At the LAK on r²SCAN geometries level, an O atom (bonded to 1 In and 2 Ga; 2.86 Å from the defect) at interstitial H (charge -1; as H on metal; nearest metals Zn at 1.7 Å, Ga at 1.7 Å, Ga at 3.1 Å, In at 3.4 Å and In at 3.4 Å) in a-InGaZnO4 (remark: such values missed their lab check; a learned potential made the glass; usually not the lowest form at this charge; includes a lasting rearrangement of the glass) shows a quadrupole coupling C_Q of ¹⁷O of -3.49 MHz.